Computed values

Compound  Symmetry  Theory  Computed band gap [eV]
MgNb6O16  Cm  r2SCAN  2.79
aluminum tin oxide (Al<sub>2</sub>SnO<sub>5</sub>)  #10  HSE06  3.94
ordered Mg<sub>0.5</sub>Hg<sub>0.5</sub>SnP<sub>2</sub>  #82  r2SCAN+rVV10  0.98
BaLaScZrO<sub>6</sub>  #12  LDA  3.50